formula & case & method & remark & transition level above valence band of amorphous Si3N4 (+2/0) [eV] \\
\hline
Si dangling bond with N_3 back-bonding and an added Br, near the SiO₂-on-Si₃N₄ interface & 6.8 Å from interface 1 on the amorphous Si₃N₄ side & TASK & one site in one model; the glass itself may hold the carrier; a lower structure may be missing; the passivant doesn't stay bonded at the defect; the defect moves or rebonds away from this site; a nearby site is lower; a lower state of another sort isn't counted; its rebonding leaves an atom further out short of a bond; the same calculation in HSE06 missed its lab check & 0.24 \\